First-principles data

## Ti3O3N2 (Cm), O vacancy, site 2a at 0.91 0 0.56
HSE06 results
remark: further charges may be stable
(1+/2+) defect level above the top of the valence band: 2.43 eV
(1+/2+) defect level below the bottom of the conduction band: 0.55 eV

## alpha-quartz SiO2 (P3221), interstitial F
HSE06 results
remark: F_i(+1) can rearrange into a lower defect; F_i can rearrange into a lower defect
(0/1+) defect level above the top of the valence band: 0.88 eV
(0/1+) defect level below the bottom of the conduction band: 6.90 eV